Compound & Symmetry & Functional & Energy separation between the two highest valence bands [eV] \\
\hline
HgAlSeBr & No. 156 & r2SCAN+rVV10 & 1.88 \\
CaMg2SnCl8 & P2/m & r2SCAN+rVV10 & 1.46 \\
AuIrS$_{4}$ & No. 10 & DFT-r2SCAN & 0.73 \\
Ac2Be2SiO7 & P-421m & DFT-r2SCAN & 0.27 \\
SnS2 & P63/mmc & r2SCAN+rVV10 & 0.00 \\
RbYBe2F8 & C2/m & DFT-r2SCAN & 0.00 \\
BaBe$_{2}$Ge$_{2}$O$_{7}$ & No. 31 & DFT-r2SCAN & 0.00 \\
PrAgOSe & No. 129 & DFT-r2SCAN & 0.00 \\